compound  symmetry  theory  result  experiment
Li16Nb2N8O  R-3  HSE06@PBE  calculated band gap 4.55 eV  -
rock-salt GaAs  Fm-3m  DFT (PBE)  density 6.120 g/cm³; mean distance to the nearest neighbour 2.697 Å; lattice constant a 5.395 Å; mean distance from the Ga site to its 6 nearest neighbours 2.697 Å  GaAs (cubic, F-43m): density 5307 kg/m³, or 5.307 g/cm³ (single crystal)